Simulation summary

Crystal, System, Method, Remark, Result
amorphous SiO2 with an OH coverage of 4.1 nm⁻², "etch step (*O)2Si(OH)2 + HF(g) → (*O)2SiF(OH) + H2O(g) (HF replacing OH), initial Si site coordination: 4 O at 1.60/1.63/1.64/1.64 Å, A_cell = 1.45 nm²", r2SCAN+rVV10, "not checked against measurements; one patch of a glass that a learned potential made; one site of one small amorphous model; the surface is metastable, as it has a lower form", "adsorption energy before reaction (negative if bound) -0.62 eV; energy of reaction between the separated reactants and the separated products -0.25 eV; ΔE_rxn (separated reactants → separated products, most favourable site found) -0.31 eV; energy of the adsorbed products relative to the separated reactants, before desorption -0.44 eV; desorption energy (E_des) of the gas-phase product 0.19 eV"
"Si(111) with a full layer of H, one on each top Si atom", "etch step (*Si)SiCl3 + HCl(g) → *SiH + SiCl4(g) (HCl breaking the last Si-Si back bond; once the site has reacted with 2 HCl), surface area of 1.15 nm² per cell", r2SCAN+rVV10, not checked against measurements, "adsorption energy before reaction (negative if bound) -0.18 eV; ΔE_rxn (separated reactants → separated products, most favourable site found) -1.32 eV"